DFT results

With HSE, we obtain for a (11-20)-oriented surface of WNb2ZrN4 (space group P3m1) (5.9-Å-thick slab) a work function of 3.79 eV.
With MACE-MPA-0 (machine-learned potential), we obtain for CaIrSn (space group P4/nmm) a shear modulus (Hill average) of 25.02 GPa, a Young's modulus (Hill average) of 64.23 GPa, an elastic constant C11 of 93.18 GPa, an elastic constant C12 of 20.61 GPa, an elastic constant C13 of 35.19 GPa and an elastic constant C33 of 77.03 GPa.